Calculated properties

| formula | symmetry | system | functional | remark | result |
|---|---|---|---|---|---|
| Ca₂HfZrO₆ | P2₁/c | - | r2SCAN | - | percentage lattice strain Δa/a at 1% volume dilatation 0.36; Δb/b (%) per 1% ΔV/V 0.28; Δc/c (%) per 1% ΔV/V 0.36 |
| Ni₂ZrSnO₆ | R3 | T = 600 K | r2SCAN+U | - | lattice thermal conductivity along the a axis 5.8 W/(m·K); b-direction phonon thermal conductivity kph 5.8 W/(m·K); phonon thermal conductivity parallel to c 6.5 W/(m·K) |
| MgHg₂CdS₄ | I4̄2m | - | r2SCAN+rVV10 | - | isochoric specific heat capacity (298 K) 0.275 J g⁻¹ K⁻¹ |
| In2AlP3 | I-4m2 | - | r2SCAN | - | powder d_eff 35.3 pm/V; d_max for E(2ω) ∥ E(ω) 48.2 pm/V; Miller's ratio 0.076 pm/V |
| La₄CuO₇ | C2/m | - | r2SCAN | - | averaged La self-IFC 197 N/m; averaged Cu self-IFC 220 N/m; averaged O self-IFC 127 N/m |
| Cu6TaNbS8 | P-4m2 | - | r2SCAN+SOC | - | intrinsic charge-carrier density (ni, 900 K) 3.2e+15 cm⁻³ |
| ZnIn₂SnP₄ | I4̄2m | T = 600 K | r2SCAN | - | intragrain lattice thermal conductivity along a for a grain size of 100 nm 6.5 W/(m·K); intragrain lattice thermal conductivity along b for a grain size of 100 nm 6.5 W/(m·K); intragrain lattice thermal conductivity along c for a grain size of 100 nm 6.0 W/(m·K) |
| Sr₂Mg₃H₁₀ | C2/m | holes in the valence band | r2SCAN+SOC | - | Seebeck coefficient at 600 K and a carrier concentration of 1e+18 cm⁻³ 687 uV/K; Seebeck coefficient at 600 K and a carrier concentration of 1e+19 cm⁻³ 489 uV/K; Seebeck coefficient at 600 K and a carrier concentration of 1e+20 cm⁻³ 294 uV/K; Seebeck coefficient at 600 K and a carrier concentration of 1e+21 cm⁻³ 116 uV/K |
| YSc₅N₆ | C2/m | holes in the valence band | HSE06+SOC | - | Seebeck coefficient at 600 K and a carrier concentration of 1e+18 cm⁻³ 586 uV/K; Seebeck coefficient at 600 K and a carrier concentration of 1e+19 cm⁻³ 390 uV/K; Seebeck coefficient at 600 K and a carrier concentration of 1e+20 cm⁻³ 203 uV/K; Seebeck coefficient at 600 K and a carrier concentration of 1e+21 cm⁻³ 67 uV/K |
| LiH₂PO₄ | Pna2₁ | - | r2SCAN | - | highest infrared-active longitudinal optical mode frequency 3289 cm^-1 |
| NaLi₃(NH₂)₄ | I4̄ | - | r2SCAN | - | powder d_eff 0.17 pm/V; d_max for E(2ω) ∥ E(ω) 0.23 pm/V; Miller's ratio 0.052 pm/V |
| K2MnCl6 | Fm-3m | - | r2SCAN+U and HSE06 | - | frequency ω of the strongest infrared-active mode 352 cm^-1; intensity of the strongest infrared line 669 km/mol; infrared intensity sum 959 km/mol; highest infrared-active longitudinal optical mode frequency 373 cm^-1 |
| CuCrSbO₆ | P4₂nm | T = 600 K | r2SCAN+U | - | lattice thermal conductivity 6.6 W/(m·K); isotopically pure lattice thermal conductivity 6.6 W/(m·K); polycrystalline lattice thermal conductivity (100 nm grain size) 5.1 W/(m·K); lattice thermal diffusivity (D_lat) 1.8 mm²/s; constant-volume volumetric heat capacity ρc_v 3.71 MJ/(m³ K); heat-capacity-weighted relative anharmonic linewidth (% of phonon frequency) 2.9 |
| BaCaCoN₂ | C2/m | - | HSE06 | - | optical dielectric constant 6.64; refr. index 2.58; Δn 0.551; R (below Eg) 0.194; clamped-ion polarisability 14.9 Å³ per formula unit |
| SrLaMgNbO₆ | I4̄ | - | r2SCAN | has imaginary modes; without LO-TO splitting | ω_max(Γ) 783 cm^-1 |
| AgBi(SO₄)₂ | R3̄ | n-type carriers | HSE06+SOC | - | Seebeck coefficient at 600 K and a carrier concentration of 1e+18 cm⁻³ -683 uV/K; Seebeck coefficient at 600 K and a carrier concentration of 1e+19 cm⁻³ -485 uV/K; Seebeck coefficient at 600 K and a carrier concentration of 1e+20 cm⁻³ -289 uV/K; Seebeck coefficient at 600 K and a carrier concentration of 1e+21 cm⁻³ -110 uV/K |